DFT results

Calculations on a neutral native antimony interstitial in Sr2YRh4Sb3 [P-4m2] (30 atoms per supercell, pure elements as reference) with r2SCAN+SOC (remark: doubtful: it includes the strain energy of another functional's geometry) yield a formation enthalpy of 1.05 eV.